Simulation summary

According to r2SCAN+D3(BJ), a sheet of Te2As2Se has an E_vac − E_VBM of 5.05 eV.

At the r2SCAN meta-GGA level, TiNb₂Ni₃Cu₃Al₃ (Imm2, no. 44) shows a transverse sound velocity v_t of the polycrystalline aggregate of 2.990 km/s and a Debye temperature from elastic constants of 421.8 K.

At the r2SCAN meta-GGA level, Sb₃Se₂ (C2/m, no. 12) shows a volume of 28.6 A^3/atom.

At the r2SCAN meta-GGA level, BaFe₂H₆ (P6/mmm, no. 191) shows a length of lattice vector a of 4.557 Å, a unit-cell parameter c of 5.156 Å, a density of 4.569 g/cm^3, a ⟨d_NN⟩ of 1.816 Å and a shortest interatomic contact of 1.702 Å.

At the DFT-LDA level, Al substituting for Ge in Sr3GeO5 (P-43m) (1 in 4) shows a total magnetic moment per cell of 1 Bohr magnetons and a largest atomic spin magnetic moment of 0.177 Bohr magnetons.

At the r2SCAN meta-GGA level, Cs₃RbPd₂H₄ (Amm2, no. 38) shows a bulk elastic modulus of 15 GPa.

According to DFT-LDA, the Te_P defect (site 2 of 5) in In₆P₅As (Pm, no. 6) (1 in 10) has a computed HOMO-LUMO energy gap ΔE_HL of 0.000 eV.

At the r2SCAN meta-GGA level, Ni₃Cu₂Ga(0 1 0) (Cmmm, no. 65) (10.9 Å film) shows a density of electronic states g(E) within roughly 0.2 eV on either side of the Fermi level of 0.582 states/eV per atom.

At the DFT-LDA level, Cu₄As(1 1 0) (I4/m, no. 87) (12.3 Å film) shows a density of electronic states g(E) within roughly 0.2 eV on either side of the Fermi level of 0.266 states/eV per atom.

At the r2SCAN meta-GGA level, a 2D sheet of Ti₂ZrMoTe₈ (P2/m, no. 10) (2 layers) (remark: not the ground state) shows a net magnetization of 0.19 Bohr magnetons per atom.

According to SCAN+rVV10, Cu substituting for Sn in rock-salt SnSe (Fm-3m) (1 in 16) (remark: doubtful: it includes the strain energy of another functional's geometry) has a substitution energy E_sub of 0.28 eV.

At the r2SCAN meta-GGA level, Mg₂Zn₃SSe₄(0 1 0) (Cm, no. 8) (6.0 Å film) shows an E_vac − E_VBM of 6.12 eV.

At the DFT (PBEsol) level, the (010) surface of ZrVS4 (Pc) (12.0 Å film) shows a WF of 5.19 eV.

According to DFT (PBEsol), the Pt_Rh defect in BaRhSbO₆ (P312, no. 149) (1 in 6) has a substitution energy E_sub of 0.40 eV.

According to r2SCAN-L, Nb substituting for Zr (14-fold site) in Zr3MoRh2 (P4/mmm) (1 in 12) has a density of electronic states g(E) within roughly 0.4 eV on either side of the Fermi level of 0.689 states/eV per atom.

According to HSE06 hybrid DFT, Ag2HgGeS3Te (Cm) has a shortest interatomic contact of 2.234 Å.

According to HISS, Nb₅AlSn₂(1 0 1) (I4/mcm, no. 140) (11.6 Å film) (remark: doubtful: it includes the strain energy of another functional's geometry) has a surface energy per unit area of 2.07 J/m2.

At the DFT-LDA level, Ni substituting for Co in CoIn5 (I4/mcm) (1 in 4) shows a density of electronic states g(E) within roughly 0.4 eV on either side of the Fermi level of 0.511 states/eV per atom.

At the optB88-vdW level, HfZr₂N(1 0 0) (Immm, no. 71) (9.9 Å film) shows a WF of 3.13 eV.

At the r2SCAN meta-GGA level, TiMoSi (P31m) shows a density of electronic states g(E) within roughly 0.4 eV on either side of the Fermi level of 0.786 states/eV per atom.

At the DFT (PBEsol) level, Sc₄Bi₂O (I4/mmm, no. 139) shows a bulk elastic modulus of 88 GPa.

At the r2SCAN+D4 level, the P_Se defect (site 3 of 4) in MgCd₅Se₄Te₂ (P3m1, no. 156) (1 in 12) shows a substitution energy E_sub of 2.16 eV.

According to r2SCAN meta-GGA, the Liᵢ× defect in FrOsF₆ (R3̄, no. 148) (24-atom cell, from the pure elements) (remark: doubtful: it includes the strain energy of another functional's geometry) has a formation enthalpy of -2.86 eV.

At the HSE06 hybrid DFT level, SnGe₃Se₃Te(112̄0) (R3m, no. 160) (8.1 Å film) shows a conduction band minimum below the vacuum level of 3.91 eV.